Relaxed structures from a DFT study of Te on As's site at the perfect screw dislocation in GaAs (F-43m)

They can include metastable forms and reference structures, such as a clean host or a free molecule. Learned potentials proposed many of the starting structures, and made any amorphous part.

The defect in the dipole's cell (As287Ga288Te, charge -1), relaxed in r2SCAN:
576
Lattice="21.2493 -19.6576 2.0034 20.655 19.6576 -2.0062 0 0 16.0337" pbc="T T T"
Ga 30.106 10.231 -0.965
As 13.845 9.346 -0.763
As 27.776 9.461 -0.753
Ga 13.841 6.892 -0.687
As 25.471 6.174 -0.561
Ga 16.159 10.177 -0.602
Ga 23.127 10.26 -0.568
As 16.159 12.631 -0.567
Ga 25.43 13.564 -0.592
As 18.513 6.12 -0.51
Ga 20.824 6.962 -0.49
As 20.814 9.418 -0.532
As 23.117 12.718 -0.506
Ga 18.466 13.475 -0.474
Ga 18.542 3.668 -0.367
As 18.445 15.929 -0.326
Ga 20.742 16.786 -0.293
Ga 40.724 0.401 0.026
As 20.661 19.236 -0.027
Ga 33.985 0.379 0.089
Ga 5.789 0.486 0.113
As 25.705 -3.654 0.371
Ga 14.121 -2.957 0.378
As 5.688 2.925 0.384
Ga 28.022 -2.804 0.454
Ga 36.004 3.637 0.458
Ga 8.003 3.699 0.616
As 11.852 -3.883 0.693
Ga 29.879 0.624 0.656
As 33.706 2.79 0.667
As 8.01 6.164 0.727
As 30.413 -6.936 0.822
Ga 11.81 -6.298 0.775
Ga 31.287 6.954 0.915
As 10.339 9.4 0.97
As 31.291 9.414 0.99
As 9.459 -6.969 1.124
Ga 10.331 6.941 1.054
Ga 32.735 -6.163 1.196
As 28.933 6.279 1.236
Ga 12.674 10.161 1.203
As 32.72 -3.694 1.27
As 12.727 2.783 1.324
Ga 28.951 3.861 1.333
Ga 26.614 10.287 1.289
As 15.022 6.083 1.361
Ga 24.305 6.996 1.447
As 17.33 9.373 1.418
As 24.297 9.454 1.421
As 26.615 12.748 1.363
Ga 14.995 13.435 1.432
Ga 7.041 -2.765 1.528
Ga 15.033 3.628 1.511
As 21.992 6.154 1.522
Ga 17.336 6.918 1.47
Ga 19.642 10.214 1.473
As 19.632 12.668 1.523
Ga 21.939 13.514 1.522
As 4.741 -3.635 1.585
Ga 35.048 -2.946 1.591
As 26.666 2.904 1.594
As 10.711 -0.568 1.658
As 19.709 2.849 1.674
Ga 22.013 3.697 1.66
As 21.907 15.967 1.68
Ga 12.945 0.368 1.913
Ga 26.586 0.427 1.898
As 17.496 -0.456 2.014
As 24.318 -0.398 1.983
Ga 2.282 0.441 2.006
Ga 19.788 0.401 1.955
As 35.023 -0.509 2.06
As 6.959 -0.331 2.095
Ga 37.302 0.374 2.063
As 20.006 -16.805 2.299
Ga 22.308 -15.952 2.31
As 22.196 -3.692 2.278
Ga 17.569 -2.906 2.266
Ga 24.499 -2.838 2.31
As 22.284 -13.497 2.445
As 19.923 -6.986 2.438
Ga 22.234 -6.143 2.437
As 15.268 -3.753 2.4
As 37.19 2.819 2.409
Ga 4.533 3.733 2.406
Ga 17.634 -12.733 2.5
Ga 24.596 -12.658 2.515
As 17.624 -10.277 2.547
As 24.595 -10.2 2.542
Ga 19.936 -9.44 2.491
Ga 15.279 -6.207 2.538
As 15.322 -13.562 2.606
As 26.914 -6.898 2.593
As 29.263 -3.611 2.593
Ga 10.611 -2.913 2.612
Ga 26.909 -9.354 2.67
As 9.175 3.012 2.718
Ga 12.965 -9.477 2.765
As 12.969 -7.026 2.776
Ga 29.247 -6.084 2.765
Ga 32.485 3.668 2.793
As 32.477 6.128 2.859
Ga 30.111 10.254 3.046
Ga 9.076 0.609 3.066
Ga 29.929 0.701 3.126
As 11.525 6.104 3.127
As 33.935 -7.051 3.192
Ga 8.289 -6.097 3.191
Ga 11.525 3.639 3.224
As 13.846 9.353 3.25
Ga 31.569 -2.894 3.306
As 30.122 3.105 3.33
Ga 13.849 6.9 3.326
Ga 27.765 7.046 3.281
As 27.775 9.494 3.274
As 8.315 -3.626 3.364
Ga 16.162 10.177 3.408
Ga 23.124 10.253 3.442
As 16.16 12.631 3.446
Ga 25.427 13.553 3.41
As 18.506 6.11 3.5
As 25.462 6.192 3.45
Ga 20.818 6.954 3.517
As 20.811 9.411 3.477
As 23.115 12.709 3.501
Ga 18.468 13.475 3.538
As 36.239 -3.771 3.576
Ga 3.548 -2.83 3.65
As 16.217 2.808 3.579
Ga 18.53 3.654 3.645
Ga 25.48 3.734 3.572
Ga 38.536 -2.913 3.703
As 23.175 2.891 3.686
As 18.445 15.928 3.688
Ga 20.74 16.787 3.721
As 27.833 -0.33 3.929
As 38.505 -0.463 3.996
As 3.389 -0.391 3.992
As 20.934 -0.427 3.987
Ga 16.261 0.37 3.96
Ga 23.203 0.441 3.957
Ga 40.781 0.401 4.027
As 20.663 19.235 4.013
As 13.934 -0.483 4.065
Ga 5.655 0.442 4.075
Ga 33.903 0.379 4.114
As 23.48 -16.768 4.291
Ga 18.838 -15.994 4.342
As 18.732 -3.729 4.286
Ga 21.03 -2.875 4.251
As 31.657 -0.555 4.315
Ga 18.76 -6.181 4.436
As 25.688 -3.636 4.379
Ga 14.078 -2.927 4.386
Ga 27.995 -2.769 4.445
As 5.709 2.909 4.394
As 18.807 -13.538 4.482
As 25.762 -13.472 4.525
Ga 21.117 -12.695 4.461
As 21.107 -10.238 4.497
Ga 23.421 -9.397 4.53
As 16.452 -7.02 4.529
As 23.411 -6.941 4.467
Ga 35.997 3.633 4.476
Ga 16.458 -9.473 4.568
Ga 25.726 -6.095 4.553
Ga 14.149 -12.753 4.656
Ga 28.076 -12.651 4.693
As 14.147 -10.302 4.721
As 28.078 -10.2 4.696
As 11.744 -3.66 4.679
As 33.691 2.795 4.678
Ga 7.997 3.833 4.676
As 30.416 -6.968 4.831
Ga 11.759 -6.145 4.776
As 7.988 6.254 4.751
Ga 30.407 -9.422 4.922
Ga 31.276 6.956 4.927
As 10.342 9.405 4.979
As 31.287 9.415 4.997
As 9.451 -6.94 5.141
Ga 10.335 6.952 5.06
Ga 32.768 -6.292 5.174
As 32.811 -3.872 5.221
Ga 12.677 10.159 5.225
As 28.935 6.237 5.254
Ga 26.599 10.303 5.308
As 12.721 2.733 5.365
Ga 28.921 3.793 5.375
As 15.016 6.067 5.375
As 17.329 9.369 5.429
As 24.291 9.453 5.434
As 26.598 12.753 5.381
Ga 14.991 13.436 5.443
Ga 7.061 -2.807 5.504
Ga 15.03 3.605 5.533
As 21.985 6.157 5.534
Ga 17.332 6.911 5.482
Ga 24.296 6.996 5.463
Ga 19.643 10.212 5.483
As 19.637 12.668 5.533
Ga 21.946 13.517 5.531
As 4.748 -3.651 5.587
Ga 35.081 -2.961 5.588
As 26.626 2.933 5.594
Ga 9.04 0.558 5.672
As 19.706 2.849 5.683
Ga 22.01 3.703 5.671
As 21.917 15.972 5.688
Ga 19.768 0.4 5.942
Ga 26.652 0.483 5.875
As 17.489 -0.463 5.966
As 35.132 -0.516 5.981
As 6.832 -0.386 6.026
As 24.369 -0.38 5.98
Ga 37.377 0.369 6.04
Ga 12.85 0.329 6.13
Ga 2.293 0.44 6.059
As 20.017 -16.808 6.31
Ga 22.314 -15.958 6.318
As 22.197 -3.686 6.292
Ga 17.559 -2.91 6.264
Ga 24.497 -2.824 6.325
Ga 22.235 -6.14 6.449
As 15.26 -3.76 6.383
As 37.197 2.806 6.411
Ga 4.531 3.73 6.391
As 22.289 -13.503 6.454
Ga 17.631 -12.734 6.512
Ga 24.599 -12.662 6.525
As 24.589 -10.209 6.549
Ga 19.936 -9.439 6.503
As 19.924 -6.984 6.452
Ga 15.277 -6.213 6.535
As 15.319 -13.565 6.624
As 17.624 -10.277 6.561
As 26.899 -6.93 6.595
As 29.22 -3.661 6.562
Ga 12.961 -9.476 6.742
Ga 26.908 -9.386 6.672
As 12.959 -7.022 6.724
As 9.171 2.871 6.651
Ga 29.223 -6.117 6.762
Ga 10.61 -3.013 6.827
Ga 32.428 3.643 6.804
As 31.627 -0.584 6.892
As 32.456 6.11 6.865
Ga 31.566 -3.022 7.104
As 10.695 -0.588 7.083
As 11.509 6.103 7.133
Ga 30.105 10.242 7.058
As 33.934 -7.058 7.223
Ga 8.268 -6.103 7.215
Ga 11.48 3.641 7.2
As 30.096 2.929 7.301
Ga 13.842 6.89 7.335
Ga 27.758 7.052 7.275
As 13.844 9.342 7.262
As 27.769 9.493 7.277
As 8.272 -3.646 7.405
Ga 16.158 10.177 7.417
Ga 25.431 13.563 7.432
As 18.513 6.121 7.512
As 25.459 6.19 7.461
Ga 20.824 6.963 7.533
As 20.814 9.418 7.491
Ga 23.127 10.261 7.455
As 16.156 12.631 7.456
As 23.117 12.718 7.516
Ga 18.464 13.474 7.545
As 36.235 -3.771 7.594
As 16.242 2.814 7.599
Ga 25.478 3.733 7.607
Ga 38.528 -2.915 7.715
Ga 3.563 -2.825 7.655
As 23.171 2.89 7.697
Ga 18.542 3.668 7.657
As 18.441 15.926 7.696
Ga 20.738 16.783 7.727
As 27.723 -0.406 7.917
Ga 33.784 0.306 7.905
Ga 23.201 0.438 7.948
As 38.463 -0.47 8.029
As 3.493 -0.381 8.015
As 20.911 -0.422 7.99
Ga 16.426 0.379 7.969
Ga 40.736 0.398 8.048
As 20.659 19.232 7.999
As 14.185 -0.504 8.055
Ga 5.793 0.485 8.133
Ga 29.909 0.609 8.166
As 23.477 -16.768 8.307
As 18.719 -3.723 8.294
Ga 21.021 -2.87 8.261
Ga 18.838 -15.995 8.351
Ga 18.75 -6.178 8.446
As 25.68 -3.662 8.379
Ga 14.122 -2.954 8.398
As 5.69 2.925 8.403
As 18.808 -13.541 8.489
As 25.764 -13.473 8.538
Ga 21.116 -12.699 8.467
As 21.106 -10.245 8.505
Ga 23.418 -9.405 8.539
As 16.439 -7.016 8.539
As 23.405 -6.952 8.476
Ga 27.993 -2.825 8.456
Ga 35.962 3.595 8.468
Ga 16.446 -9.474 8.579
Ga 25.718 -6.114 8.558
As 33.653 2.725 8.646
Ga 8.004 3.699 8.635
Ga 14.128 -12.748 8.667
Ga 28.071 -12.633 8.737
As 14.124 -10.284 8.728
As 28.075 -10.188 8.722
As 11.853 -3.879 8.712
As 8.01 6.164 8.746
As 30.404 -6.964 8.833
Ga 11.812 -6.294 8.795
Ga 30.409 -9.419 8.932
Ga 31.284 6.954 8.939
As 10.337 9.404 8.99
As 31.29 9.414 9.009
As 9.46 -6.961 9.144
Ga 10.331 6.945 9.073
Ga 32.731 -6.209 9.161
As 32.748 -3.763 9.169
As 28.936 6.261 9.241
Ga 12.668 10.181 9.219
As 12.727 2.785 9.344
Ga 28.956 3.836 9.325
Ga 26.614 10.29 9.326
As 15.019 6.09 9.386
As 17.327 9.377 9.44
As 24.297 9.457 9.445
As 26.616 12.75 9.391
Ga 14.976 13.458 9.442
Ga 7.042 -2.765 9.549
Ga 15.032 3.633 9.534
As 21.992 6.155 9.546
Ga 17.334 6.922 9.491
Ga 24.304 7 9.475
Ga 19.639 10.217 9.494
As 19.627 12.671 9.545
Ga 21.935 13.515 9.543
As 4.741 -3.636 9.608
Ga 35.039 -2.932 9.578
As 26.665 2.902 9.589
As 10.711 -0.566 9.677
As 19.712 2.849 9.698
Ga 22.016 3.698 9.688
As 21.901 15.967 9.702
Ga 12.945 0.371 9.933
Ga 26.611 0.428 9.909
As 17.498 -0.455 10.04
As 34.895 -0.501 9.951
As 24.334 -0.397 9.988
Ga 2.28 0.439 10.028
Ga 19.79 0.401 9.99
Ga 37.206 0.354 10.025
As 6.96 -0.33 10.117
As 20.005 -16.811 10.323
Ga 22.306 -15.955 10.331
As 22.197 -3.693 10.296
Ga 17.57 -2.906 10.289
Ga 24.502 -2.837 10.331
As 15.269 -3.753 10.419
As 37.152 2.797 10.422
Ga 4.533 3.734 10.425
As 22.281 -13.502 10.465
Ga 17.618 -12.751 10.516
Ga 24.592 -12.664 10.533
Ga 19.93 -9.448 10.509
As 19.921 -6.991 10.456
Ga 22.231 -6.145 10.456
As 15.303 -13.592 10.62
As 17.617 -10.29 10.564
As 24.589 -10.208 10.559
As 26.902 -6.916 10.605
Ga 15.279 -6.207 10.558
As 29.253 -3.651 10.55
Ga 10.612 -2.912 10.632
Ga 30.121 0.59 10.648
Ga 26.901 -9.365 10.686
As 9.176 3.015 10.736
Ga 12.965 -9.479 10.785
As 12.969 -7.028 10.794
Ga 29.229 -6.1 10.768
Ga 32.462 3.63 10.792
As 32.475 6.099 10.868
Ga 31.582 -2.868 11.091
Ga 9.077 0.611 11.085
As 11.524 6.111 11.147
Ga 30.112 10.244 11.068
As 33.916 -7.028 11.203
Ga 8.29 -6.097 11.214
Ga 11.524 3.644 11.243
As 30.131 2.965 11.254
Ga 13.843 6.919 11.346
Ga 27.788 7.002 11.307
As 13.835 9.378 11.273
As 27.784 9.462 11.297
As 8.316 -3.626 11.384
Ga 16.154 10.193 11.424
Ga 25.425 13.555 11.432
As 18.505 6.111 11.518
As 25.471 6.183 11.468
Ga 20.818 6.956 11.538
As 20.809 9.412 11.496
Ga 23.122 10.254 11.464
As 16.144 12.648 11.46
As 23.114 12.71 11.521
As 36.208 -3.747 11.59
As 16.219 2.808 11.598
Ga 25.502 3.725 11.581
Ga 18.454 13.486 11.554
Ga 38.51 -2.907 11.714
Ga 3.543 -2.83 11.67
As 23.193 2.884 11.706
Ga 18.531 3.655 11.665
As 18.424 15.94 11.704
Ga 20.724 16.791 11.738
As 27.974 -0.299 11.843
As 31.516 -0.699 12.046
As 38.44 -0.457 11.979
As 3.387 -0.392 12.013
As 20.965 -0.425 12.012
Ga 16.26 0.37 11.981
Ga 23.249 0.433 11.983
Ga 40.732 0.398 12.03
As 20.637 19.24 12.016
As 13.933 -0.484 12.084
Ga 33.721 0.267 12.065
Ga 5.653 0.443 12.094
As 23.48 -16.77 12.31
As 18.739 -3.729 12.305
Ga 21.04 -2.875 12.273
Ga 18.806 -16.008 12.357
As 25.721 -3.629 12.385
Ga 14.078 -2.928 12.405
Ga 28.034 -2.729 12.398
As 5.71 2.911 12.412
As 18.794 -13.549 12.499
As 25.763 -13.471 12.543
Ga 21.106 -12.701 12.478
As 21.103 -10.243 12.515
Ga 23.419 -9.397 12.546
As 16.453 -7.025 12.546
As 23.416 -6.939 12.483
Ga 18.761 -6.183 12.455
Ga 35.939 3.595 12.494
Ga 16.454 -9.48 12.586
Ga 25.733 -6.088 12.565
Ga 14.14 -12.769 12.672
Ga 28.077 -12.646 12.711
As 14.144 -10.315 12.737
As 28.08 -10.194 12.712
As 11.744 -3.663 12.697
As 33.638 2.723 12.683
Ga 7.998 3.838 12.694
As 30.418 -6.947 12.843
Ga 11.759 -6.149 12.795
As 7.989 6.26 12.768
Ga 30.406 -9.401 12.938
Ga 31.286 6.923 12.943
As 10.34 9.423 12.997
As 31.288 9.39 13.013
Ga 10.335 6.965 13.078
As 9.451 -6.948 13.16
Ga 32.765 -6.223 13.19
As 32.775 -3.802 13.177
As 28.97 6.131 13.261
Ga 12.666 10.199 13.25
Ga 26.605 10.29 13.321
As 12.72 2.734 13.38
Ga 28.983 3.648 13.387
As 15.014 6.071 13.388
As 17.325 9.374 13.441
As 24.295 9.446 13.45
As 26.6 12.742 13.396
Ga 7.06 -2.807 13.522
Ga 15.028 3.608 13.548
As 21.99 6.153 13.549
Ga 17.329 6.915 13.496
Ga 24.303 6.987 13.479
Ga 19.639 10.217 13.498
As 19.631 12.674 13.545
Ga 14.98 13.452 13.464
Ga 21.942 13.521 13.546
As 4.746 -3.651 13.606
Ga 35.042 -2.931 13.615
As 26.652 2.913 13.606
Ga 9.04 0.559 13.69
As 19.714 2.848 13.699
Ga 22.021 3.698 13.685
As 21.913 15.977 13.7
Ga 26.788 0.469 13.839
As 17.497 -0.465 13.981
As 35.055 -0.478 13.992
As 6.833 -0.386 14.044
As 24.464 -0.38 13.996
Ga 19.78 0.397 13.957
Ga 37.319 0.361 14.039
Ga 12.847 0.328 14.146
Ga 2.274 0.441 14.07
As 20 -16.81 14.321
Ga 22.302 -15.96 14.331
As 22.22 -3.682 14.308
Ga 17.561 -2.912 14.28
Ga 24.53 -2.824 14.335
As 15.262 -3.764 14.399
As 37.183 2.806 14.422
Ga 4.529 3.733 14.405
As 22.285 -13.504 14.469
Ga 17.615 -12.748 14.529
Ga 24.597 -12.66 14.54
Ga 19.932 -9.442 14.52
As 19.928 -6.985 14.469
Ga 22.242 -6.138 14.465
As 15.301 -13.592 14.641
As 17.619 -10.286 14.577
As 24.592 -10.205 14.565
As 26.907 -6.919 14.611
Ga 15.276 -6.218 14.551
As 29.23 -3.63 14.577
Ga 26.911 -9.376 14.687
As 12.958 -7.031 14.741
As 9.17 2.873 14.667
Ga 12.958 -9.488 14.758
Ga 29.229 -6.089 14.775
Ga 10.609 -3.015 14.843
Ga 32.426 3.592 14.83
As 32.457 6.076 14.889
As 10.693 -0.589 15.099
As 11.509 6.104 15.146
Ga 8.268 -6.107 15.23
Ga 31.583 -3.062 15.152
Ga 11.48 3.643 15.215
As 33.912 -7.007 15.256
Te 31.701 -0.448 15.256
Ga 27.78 7.01 15.266
As 8.272 -3.65 15.421
As 30.108 2.853 15.422
As 36.216 -3.754 15.613
As 16.243 2.812 15.609
Ga 25.497 3.715 15.622
Ga 38.513 -2.904 15.739
Ga 3.559 -2.821 15.669
As 23.184 2.885 15.71
Ga 23.237 0.432 15.944
As 38.442 -0.456 16.035
As 3.486 -0.378 16.023
As 20.936 -0.421 15.998
As 27.785 -0.389 15.993
Ga 16.424 0.376 15.978
As 14.184 -0.507 16.068
As 23.472 -16.765 16.319
As 18.725 -3.722 16.308
Ga 21.03 -2.87 16.271
Ga 18.825 -15.995 16.362
As 18.806 -13.54 16.504
Ga 21.115 -12.698 16.481
As 21.109 -10.242 16.521
As 23.413 -6.947 16.493
Ga 18.752 -6.178 16.46
As 25.765 -13.469 16.553
Ga 16.443 -9.477 16.594
Ga 23.422 -9.4 16.555
As 16.439 -7.018 16.555
Ga 25.729 -6.105 16.575
Ga 14.122 -12.76 16.682
As 14.122 -10.292 16.745
As 28.079 -10.176 16.739
Ga 28.072 -12.626 16.754
Ga 30.412 -9.399 16.952
